Simulation summary

MoO2Cl2 on hexagonal La2O3(0001) after fluorination, bearing 15.0 F per square nanometre, coverage 0.83 per nm², intact by r2SCAN+rVV10 (remark: one of several forms of this termination; the surface is metastable, as it has a lower form) -> shortest bond from adsorbate Cl to surface La 3.30 Å, shortest bond from adsorbate O to surface La 2.62 Å, shortest bond from adsorbate Mo to surface F 2.33 Å, largest change in Mo–O bond distance upon adsorption 0.031 Å, largest change in Mo–Cl bond distance upon adsorption 0.029 Å